Fe7Ga (space group I4/mmm) by HSE06 → density of states within about 0.2 eV of the Fermi energy 0.387 states/eV per atom, electron spin polarization in an energy window around EF -40.01 %, elastic modulus C11 133.6 GPa, elastic modulus C12 148.7 GPa, elastic modulus C13 107.5 GPa, elastic modulus C33 150.7 GPa
cubic LiAg (space group No. 227) by HSE12 → density of states within about 0.2 eV of the Fermi energy 0.288 states/eV per atom
monoclinic Cu2VTeS3 (space group No. 8), +1.5% (001) biaxial strain by rVV10 → density of states within about 0.2 eV of the Fermi energy 0.586 states/eV per atom, strain-induced change in total energy 2.391 meV atom⁻¹, direction-averaged in-plane stress σip (positive for tension) 1.137 GPa
delafossite PdCoO2 (space group No. 166), under +2.4% shear between [11-20] and [1-100] by r²SCAN+rVV10 → density of states within about 0.2 eV of the Fermi energy 0.123 states/eV per atom, strain-induced change in total energy 1.736 meV atom⁻¹, shear stress component 2.416 GPa
tetragonal Fe2NiRu5 (space group No. 139) by r²SCAN+rVV10 → density of states within about 0.2 eV of the Fermi energy 1.174 states/eV per atom
Ti3Au2Ga (space group P4/mmm), on the lattice of Ti3Pt2Ga by optB88-vdW → density of states within about 0.2 eV of the Fermi energy 1.036 states/eV per atom
orthorhombic Fe3PtPd2 (space group No. 65) by optB88-vdW → density of states within about 0.2 eV of the Fermi energy 0.641 states/eV per atom, electron spin polarization in an energy window around EF -52.08 %, largest on-site spin moment 2.866 μ_B
trigonal TaHfMoS6 (space group No. 156) by mBEEF → density of states within about 0.2 eV of the Fermi energy 0.336 states/eV per atom
orthorhombic W2PtIr (space group No. 38), cell parameters taken from W2PtAg by HSE06 → density of states within about 0.2 eV of the Fermi energy 0.466 states/eV per atom
trigonal ordered Ga0.5Al1.5AsBi (space group No. 156) by r2SCAN → density of states within about 0.2 eV of the Fermi energy 0.040 states/eV per atom
rhombohedral Pd3Se2 (space group No. 155), P = 10 GPa by MGGAC → density of states within about 0.2 eV of the Fermi energy 0.341 states/eV per atom
orthorhombic ordered SrRu2SiAs0.5P0.5 (space group No. 38), -3% [010] uniaxial strain by mBEEF → density of states within about 0.2 eV of the Fermi energy 0.450 states/eV per atom, uniaxial stress σ (positive in tension) -7.556 GPa
cubic ZrNbAl4 (space group No. 216), +0.5% (001) biaxial strain by r2SCAN → density of states within about 0.2 eV of the Fermi energy 0.364 states/eV per atom, strain-induced change in total energy 0.811 meV atom⁻¹, direction-averaged in-plane stress σip (positive for tension) 1.536 GPa
monoclinic Mo3CuAl2 (space group No. 10) by PBEsol → density of states within about 0.2 eV of the Fermi energy 0.526 states/eV per atom, direction-averaged ωp 5.610 eV, ρ × λ (directional average) 9.824 10⁻¹⁶ Ω m²
tetragonal MgNi2P2 (space group No. 139) by HSE06 → density of states within about 0.2 eV of the Fermi energy 0.304 states/eV per atom
tetragonal SrCuFeB2 (space group No. 119) by r2SCAN → density of states within about 0.2 eV of the Fermi energy 0.338 states/eV per atom, electron spin polarization in an energy window around EF 45.62 %, largest on-site spin moment 1.132 μ_B
infinite-layer CaCuO2, +0.8% (110) biaxial strain by HSE06 → density of states within about 0.2 eV of the Fermi energy 0.139 states/eV per atom
FeGa (space group Pm-3m) by r²SCAN+SOC → density of states within about 0.2 eV of the Fermi energy 1.001 states/eV per atom, largest on-site spin moment 2.423 μ_B, largest absolute orbital contribution to an atom's magnetic moment 0.079 μ_B
orthorhombic ordered Mg0.5Hg0.5S (space group No. 59), cell parameters taken from MgCdS2 by PBEsol → density of states within about 0.2 eV of the Fermi energy 0.103 states/eV per atom
Ga2C (space group P-3m1), on the lattice of Al2C by WC → density of states within about 0.2 eV of the Fermi energy 0.256 states/eV per atom, average electron speed at the Fermi level 7.016 10⁵ m/s
rhombohedral CoPt (space group No. 166), cell parameters taken from RhPt by PBEsol → density of states within about 0.2 eV of the Fermi energy 1.068 states/eV per atom, average electron speed at the Fermi level 3.604 10⁵ m/s, electron spin polarization in an energy window around EF -59.34 %, largest on-site spin moment 1.937 μ_B; vs expt.: unstrained CoPt (CuAuI type, P4/mmm): ordered moment = 1.6 μB (for Co, ordered)
orthorhombic IrPtAl2 (space group No. 67) by LDA → density of states within about 0.2 eV of the Fermi energy 0.455 states/eV per atom
rhombohedral B2Al3P3Sb2 (space group No. 160) by HSE06 → density of states within about 0.2 eV of the Fermi energy 0.063 states/eV per atom
tetragonal ordered Hf0.5Ti0.5Zn (space group No. 99) by HSE06 → density of states within about 0.2 eV of the Fermi energy 0.502 states/eV per atom, average electron speed at the Fermi level 4.478 10⁵ m/s
orthorhombic LaScNiCu (space group No. 38), cell parameters taken from LaYNiCu by SCAN → density of states within about 0.2 eV of the Fermi energy 0.866 states/eV per atom
orthorhombic TiTaPtAl3 (space group No. 38) by PBEsol → density of states within about 0.2 eV of the Fermi energy 0.463 states/eV per atom, Voigt–Reuss–Hill shear modulus 74.26 GPa, VRH Young's modulus 193.1 GPa, direction-averaged ωp 3.990 eV, ρ × λ (directional average) 15.29 10⁻¹⁶ Ω m², Voigt-Reuss-Hill Poisson ratio ν_VRH 0.300
BaCaLi2Zn2 (space group P-3m1) by LDA → density of states within about 0.2 eV of the Fermi energy 0.800 states/eV per atom
orthorhombic Ca2RuNi2 (space group No. 71) by r2SCAN → density of states within about 0.2 eV of the Fermi energy 0.810 states/eV per atom, direction-averaged ωp 3.474 eV, ρ × λ (directional average) 17.55 10⁻¹⁶ Ω m²
rhombohedral Ba2CdCu (space group No. 160), cell parameters taken from Ba2AgCu by PBEsol → density of states within about 0.2 eV of the Fermi energy 0.857 states/eV per atom, average electron speed at the Fermi level 3.856 10⁵ m/s
tetragonal TiCuAl2 (space group No. 123) by LAK → density of states within about 0.2 eV of the Fermi energy 0.431 states/eV per atom, average electron speed at the Fermi level 5.007 10⁵ m/s
orthorhombic PdNi3Si4 (space group No. 38), +1% (100) biaxial strain by r²SCAN+rVV10 → density of states within about 0.2 eV of the Fermi energy 0.259 states/eV per atom, strain-induced change in total energy 1.742 meV atom⁻¹, direction-averaged in-plane stress σip (positive for tension) 2.053 GPa
fcc silver by HSEsol → density of states within about 0.2 eV of the Fermi energy 0.233 states/eV per atom, average electron speed at the Fermi level 16.21 10⁵ m/s